DFT results

scalar-relativistic CCSD(T) predicts that a two-atom system of uncharged Ni and Sr in free space (lowest potential curve found, separated-atom asymptote set to zero) (remark: not checked against measurements) has an interatomic potential at 0.35 Å of 4690.9 eV, an interatomic potential at 0.4 Å of 3261.1 eV, an interatomic potential at 0.45 Å of 2342.8 eV, an interatomic potential at 0.5 Å of 1707.2 eV, an interatomic potential at 0.6 Å of 961.7 eV and an interatomic potential at 0.7 Å of 540.6 eV.
scalar-relativistic CCSD(T) predicts that a two-atom system of uncharged Br and La in free space (lowest potential curve found, separated-atom asymptote set to zero) (remark: not checked against measurements) has an interatomic potential at 1.8 Å of 8.998 eV, an interatomic potential at 2 Å of 1.358 eV, an interatomic potential at 2.2 Å of -2.346 eV and an interatomic potential at 2.4 Å of -3.980 eV.